{"formula": "alpha-V₂O₅", "sg": "Pmmn", "xc": "r²SCAN+U", "formation energy [eV per atom]": -2.29, "measured": "formation enthalpy -2.296 eV/atom (orthorhombic, 298 K)"}
{"formula": "barium lead oxide BaPbO₂", "sg": "C2/c", "xc": "r²SCAN+rVV10", "formation energy [eV per atom]": -2.09}